Calculated properties

With rev-vdW-DF2, we obtain for the reaction CH3OH* → CH3* + OH* on Ir(111) precovered with 1.9 (EtCp) per nm² (cell cross-section 1.61 nm^2) (remark: this method missed its lab check on clean surfaces' barriers; it binds differently on the clean surface; the clean surface's cell may differ in width) a ΔEa,app (covered − clean), with gas-phase reference states of -0.11 eV.